According to DFT-PBEsol, a (100) film of WO2 (about 10 Å thick) has a lattice constant a of 2.678 Å, a lattice constant b of 4.966 Å, a mean distance to the nearest neighbour of 1.937 Å and a height between the outermost atoms of 10.06 Å. At the DFT-PBE level, a tantalum substitutional on tungsten in WNb2 (P-3m1) (biaxial ε∥ = +1% in (0001) ({111} in cubic indices), 1/9 substitution) shows a lattice constant a of 4.647 Å, a lattice constant c of 2.794 Å, a mean distance from the doped site to its 8 nearest neighbours of 2.859 Å and a change in volume per atom of 0.370 %. According to DFT-PBEsol, TiTa2NbC4 (P2/m) has a lattice constant a of 5.398 Å, a lattice constant b of 3.121 Å, a lattice constant c of 5.404 Å and a β of the conventional cell of 109.4 °. At the DFT-PBE level, ordered Rb0.5K0.5Br (P4/mmm) shows a lattice constant a of 4.117 Å, a lattice constant c of 8.248 Å, a density of 3.378 g/cm³, a mean distance to the nearest neighbour of 3.550 Å and a mean distance from K to its 8 nearest neighbours of 3.532 Å. At the PBE+D3(BJ) level, As substituting for S in WSSe (P-3m1) (1 in 8) shows a lattice constant a of 3.228 Å, a lattice constant c of 12.35 Å, a mean distance from the doped site to its 3 nearest neighbours of 2.529 Å and a change in volume per atom of 0.028 %. At the DFT-PBEsol level, a boron substitutional on silicon (next to 1 Ge and 3 Si) in ordered Ge0.4Si0.6 (Cm) (1 out of 18) shows a lattice constant a of 6.684 Å, a lattice constant b of 19.39 Å, a lattice constant c of 3.862 Å, a mean distance from the doped site to its 4 nearest neighbours of 2.083 Å and a change in volume per atom of -3.118 %. At the DFT (r2SCAN) level, Nb2CP (P63/mmc) shows a lattice constant a of 3.305 Å and a lattice constant c of 11.54 Å. In experiments on Nb2CP (P63/mmc), a = 3.28, c = 11.5 Å. According to DFT-PBE, a selenium substitutional on antimony in zincblende GaSb (F-43m) (1 out of 16) has a lattice constant a of 6.211 Å, a mean distance from the doped site to its 4 nearest neighbours of 2.658 Å and a change in volume per atom of -0.027 %. According to DFT-PBEsol, In2NP (Pmc21) has a lattice constant a of 3.829 Å, a lattice constant b of 6.646 Å, a lattice constant c of 6.265 Å, a density of 5.719 g/cm³, a mean distance to the nearest neighbour of 2.266 Å and a shortest distance between two atoms of 2.173 Å. At the DFT-PBE level, Nb substituting for Ti (next to 4 Ge and 6 Si) in TiSiGe (F222) (25% Nb) shows a lattice constant a of 4.934 Å, a lattice constant b of 8.477 Å, a lattice constant c of 8.742 Å, a mean distance from the doped site to its 10 nearest neighbours of 2.759 Å and a change in volume per atom of 0.605 %. According to DFT-PBEsol, a nitrogen substitutional on oxygen (site 2 of 3) in B-Ta2O5 (5% N doping) has a lattice constant a of 12.92 Å, a lattice constant b of 4.873 Å, a lattice constant c of 5.526 Å, a mean distance from the doped site to its 2 nearest neighbours of 1.964 Å and a change in volume per atom of 0.702 %. At the DFT-PBEsol level, Cl substituting for O (next to 1 Ti) in tetragonal PbTiO3 (P4mm) (1 in 18) shows a lattice constant a of 3.867 Å, a lattice constant c of 4.500 Å, a mean distance from the doped site to its nearest neighbour of 2.399 Å and a change in volume per atom of 6.354 %. At the DFT-PBEsol level, a gallium substitutional on cobalt in HfCoPt6 (P4/mmm) (1 out of 4) shows a lattice constant a of 3.928 Å, a lattice constant c of 7.814 Å, a mean distance from the doped site to its 12 nearest neighbours of 2.763 Å and a change in volume per atom of 0.506 %. At the DFT (LDA) level, Mo2P2O (R-3m) shows a lattice constant a of 4.013 Å, a lattice constant c of 18.64 Å, a density of 5.171 g/cm³, a mean distance to the nearest neighbour of 2.061 Å and a shortest distance between two atoms of 1.890 Å. According to DFT-PBEsol, SiO2 (C2) has a lattice constant a of 6.855 Å, a lattice constant b of 7.667 Å and a lattice constant c of 6.768 Å. At the DFT-PBEsol level, C substituting for N (site 3 of 8) in Ge2SiN4 (Pm) (1 in 16) shows a lattice constant a of 7.947 Å, a lattice constant b of 3.040 Å, a lattice constant c of 7.907 Å, a mean distance from the doped site to its 3 nearest neighbours of 1.868 Å and a change in volume per atom of 1.028 %.